{"formula": "monoclinic ordered GeS₀.₃₇₅Se₀.₆₂₅", "sg": "P2/m", "xc": "PBEsol", "formation energy per atom [eV per atom]": -0.26}
{"formula": "tetragonal SrBaRu₂O₆", "sg": "P4/mmm", "xc": "revPBE", "net magnetization [Bohr magnetons per atom]": 0.36}
{"formula": "trigonal HfMoTiO₆", "sg": "P3m1", "xc": "LDA", "formation energy per atom [eV per atom]": -3.03}
{"formula": "hexagonal WAl₅", "sg": "P6₃22", "xc": "PBE", "volume [Å³ per atom]": 15.5}
{"formula": "monoclinic ScAl₂BN₄", "sg": "Pm", "xc": "PBE", "volume [Å³ per atom]": 10.3}
{"formula": "monoclinic Re₄S₄SeTe₃", "sg": "Pm", "xc": "PET-MAD-S 1.6 (machine-learned potential)", "remark": "doubtful: it includes the strain energy of another functional's geometry", "formation energy per atom [eV per atom]": -0.19}
{"formula": "rhombohedral silicon carbide (SiC)", "sg": "R3m", "xc": "MS2", "calculated minimum direct energy gap [eV]": 2.236, "measured": "SiC (cubic, F-43m): smallest direct gap 6.0 eV (300 K)"}
{"formula": "tetragonal Cu₂GaAlSe₄", "sg": "I4̄", "case": "+3% axial strain along [100] at fixed cross-section", "xc": "GLLB-SC", "calculated Eg [eV]": 1.50, "measured": "unstrained CuAl0.5Ga0.5Se2 (alloy): band gap 2.21 eV (single crystal, 10 K, from A exciton series, wavelength-modulated reflectivity)"}